Simulation summary

## BaAg₃Sb₂ in C2/m, (110) face, 4.4 Å film
DFT-r2SCAN results
average nearest-neighbour interatomic distance: 2.858 Å
separation of the film's two opposite outermost atomic planes: 2.885 Å
minimum interatomic distance: 2.727 Å

## MnCoSn4 in I422
WC results
density of states N(E) averaged over approximately E_F ± 0.2 eV: 0.728 states/eV per atom
spin polarization near E_F: -36.27 %
largest local magnetic moment (spin contribution): 2.522 Bohr magnetons